First-principles data

Formula	Space group	Method	Result
ordered Zn0.5Cd0.5In2S4	#216	r2SCAN meta-GGA	ρ 4.727 g/cm3; average distance from each atom to its closest neighbor 2.504 Å; lattice parameter a 10.79 Å; mean bond length at the Zn site for 4-fold coordination 2.419 Å; mean bond length at the Cd site for 4-fold coordination 2.510 Å
ordered Al0.75Ga0.25Sb0.75As0.25	#160	DFT (PBEsol)	ρ 4.461 g/cm3; average distance from each atom to its closest neighbor 2.560 Å; lattice parameter a 8.538 Å; c-axis length 10.45 Å; mean bond length at the Sb site for 4-fold coordination 2.649 Å; mean bond length at the As site for 4-fold coordination 2.513 Å
Ti3Co3SiGe2	P-6	DFT (PBE)	ρ 6.726 g/cm3; average distance from each atom to its closest neighbor 2.424 Å; lattice parameter a 6.114 Å; c-axis length 3.765 Å; mean bond length at the Ge site for 9-fold coordination 2.524 Å; mean bond length at the Si site for 9-fold coordination 2.496 Å
SrAl2S4	#66	DFT (PBE)	ρ 2.658 g/cm3; average distance from each atom to its closest neighbor 2.391 Å; lattice parameter a 5.962 Å; unit-cell edge length b 10.62 Å; c-axis length 10.65 Å; mean bond length at the Al site for 4-fold coordination 2.277 Å